Computed values

We ran r²SCAN+rVV10 on AuBr3ClK (P-1) and found that its total magnetic moment per atom is 0.00 μB per atom.

We ran r²SCAN+rVV10 on Ca2SnI6 (P-3m1) and found that its total magnetic moment per atom is 0.00 μB per atom.

We ran r2SCAN on BaPa2O6 (P63/mmc) and found that its total magnetic moment per atom is 0.00 μB per atom.

When AlSbSrTe4 (P2_1/m) is calculated with r2SCAN, the total magnetic moment per atom is 0.00 μB per atom.